Computed values

With r²SCAN+rVV10, we obtain for Al4Sb3As in I-42m a volume per atom of 27 Å³ per atom. Calculations on a B interstitial (B_i) in ζ-Fe2N-type W2C with r2SCAN meta-GGA yield a single-atom boron binding energy in the host of -1.07 eV, a volume change on inserting one B atom of 6.2 Å³ and a change in total magnetization of the cell upon insertion of one B atom of 0.00 μB. With r²SCAN+rVV10, we obtain for Li2ReBr6 in P-31m a net magnetization of 0.0 μ_B/atom. Calculations on the (100) Rh7Pt5 surface in C2/m with r2SCAN meta-GGA yield a surface energy γ of 2.0 J m-2. With r2SCAN meta-GGA, we obtain for CaAl2O4 in P21 a hydrogenic donor ionization energy ED of 128.5 meV, an effective Bohr radius of a hydrogenic donor of 6.9 angstrom and a static dielectric constant for point-charge screening of 8.6. Calculations on wurtzite-derived Mg2SbN3 in Cmc21 with HSE06 hybrid DFT yield a calculated minimum direct band gap of 2.73 eV and a calculated band gap including spin-orbit coupling of 2.73 eV. With r2SCAN meta-GGA, we obtain for AgIn3P2Te2 in P-4m2 a heat of formation of -0.3 eV per atom. Calculations on the (10-2) Ca2Ga2GeO7 surface in P21 with r²SCAN+rVV10 yield an ionization energy of 6.3 eV. With derived from HSE06, and from the study of doping limits (r²SCAN+rVV10, against HSE06's band edges), we obtain for Mg3HgTe4 in I-42m a separation of the n-type and p-type Fermi-level pinning energies of 1.65 eV. With r²SCAN+rVV10, we obtain for Ga2AlAsSe3 in Cm a heat of formation of -0.7 eV per atom. Calculations on HfZrN2 in R-3m (temperature: 1600) with PET-MAD yield a max(αa, αb, αc) − min(αa, αb, αc) for 300–1600 K (MD, universal ML potential) of 0.0 10⁻⁶/K. With revTPSS, we obtain for Sr2Ag2Al in Fdd2 a volumetric mass density of 5.16 g/cm³ and a DOS at the Fermi level of 0.81 per eV per atom. With r²SCAN+rVV10, we obtain for NiC6ON2H4Cl2 in P2/c a maximum local magnetic moment of 1.59 μB, a net magnetization of 0.00 T and an energy of the lowest non-ferromagnetic order relative to the ferromagnetic state of -3 meV per magnetic atom. Calculations on Mg7WO8(O2)4 in P1 with r2SCAN meta-GGA yield a shear modulus of elasticity of 76 GPa and a modulus of elasticity of 190 GPa. Calculations on La2W19O57 in P-1 with r2SCAN meta-GGA yield a net magnetization of 0.0 μ_B/atom. With r²SCAN+rVV10, we obtain for the (120) wurtzite-derived ZnSiN2 surface a surface energy γ of 2.5 J m-2. Calculations on antiperovskite Sr3GeO in Pnma with r2SCAN meta-GGA yield a shear modulus of elasticity of 36 GPa and a modulus of elasticity of 86 GPa. With r2SCAN meta-GGA, we obtain for a neutral O vacancy (V_O) in InGa2AlO6 in Cm a M_tot(with vacancy) − M_tot(pristine) of 0.00 μB. Calculations on Ga7Ti8VF48 in P-1 with r²SCAN+U (remark: the magnetic order is undecided) yield a maximum local magnetic moment of 1.58 μB, a net magnetization of 0.14 T and an energy of the lowest non-ferromagnetic order relative to the ferromagnetic state of 0.0 meV per magnetic atom. With GW (G₀W₀@r²SCAN), we obtain for YBiMgSe4 in P2/m (start: r²SCAN) a calculated band gap of 2.0 eV. Calculations on Sc3GeN2 in P63/mmc with revTPSS yield a heat of formation of -1.7 eV per atom. Calculations on the (21-3) Zn12ZrGe5O24 surface in P1 with r2SCAN meta-GGA (remark: may be polar) yield a surface energy γ of 1.1 J m-2. Calculations on ScGa3(NO2)4(NO3)16 in I-4 with HSE06+D3 yield a volume per atom of 13 Å³ per atom. Calculations on AgZn2GaO4 in I-42m with HSE06 hybrid DFT yield a calculated band gap of 1.6 eV. With r²SCAN+rVV10, we obtain for In3Se2 in R-3m a shear modulus of elasticity of 21 GPa and a modulus of elasticity of 54 GPa. With r²SCAN+D4, we obtain for La4Ir2Br in R-3m a volume per atom of 32 Å³ per atom. Calculations on W3B2 in Cmmm with DFT (PBEsol) yield a shear modulus of elasticity of 200 GPa and a modulus of elasticity of 505 GPa. Calculations on β-Li3PO4 with HSE06 hybrid DFT yield a net magnetization of 0.0 μ_B/atom. Calculations on Ca2MnAlO5 in Ima2 with r2SCAN meta-GGA yield a heat of formation of -3.0 eV per atom. With r²SCANh, we obtain for MnTi15S32 in R-3m (remark: the magnetic order is undecided) a net magnetization of 0.1 μ_B/atom. With r2SCAN meta-GGA, we obtain for a H interstitial (H_i) in KAg2In3 in P6/mmm a single-atom hydrogen binding energy in the host of -0.41 eV, a volume change on inserting one H atom of 7.0 Å³ and a change in total magnetization of the cell upon insertion of one H atom of 0.00 μB. With the study of a defect (r²SCAN+rVV10, against HSE06's band edges), we obtain for a Fe interstitial (Fe_i) in WSe2 in P63/mmc a defect formation energy at mid-gap under the most favorable growth conditions of 2.52 eV and an interstitial E_f at EF = Eg/2 (elemental chemical potential) of 2.52 eV.